First-principles data

| Compound | Symmetry | Theory | Result | measured |
|---|---|---|---|---|
| PbMg3Br8 | R-3m | r2SCAN shifted to the HSE06 gap + SOC | E_onset (direct absorption, α = 1/μm) 4.06 eV; theoretical energy difference ΔE (absorption onset minus band gap) 0.45 eV; E_onset (direct absorption, α = 10/μm) 4.06 eV; α_direct at λ = 589 nm 0.00 per μm; photovoltaic efficiency limit of a 0.5 μm film from direct optical transitions 0.0 % | - |
| Y2Pt4Zn5 | Fmmm | r2SCAN meta-GGA | theoretical fundamental gap including spin–orbit effects 0.00 eV | - |
| GeO2 | R32 | r2SCAN meta-GGA | theoretical minimum vertical gap between the valence and conduction bands 4.17 eV | GeO2 (rutile, P42/mnm): band gap 4.68 eV |
| Ho3SbO3 | C2/m | r2SCAN meta-GGA | electron DOS effective mass 8.2 m_e; Nc at 300 K 5.9e+20 per cm³; gap to the next-higher conduction band 0.29 eV; effective mass of holes 0.32 m_e; hole DOS effective mass 1.3 m_e; effective density of states for holes at T = 300 K 3.8e+19 per cm³ | - |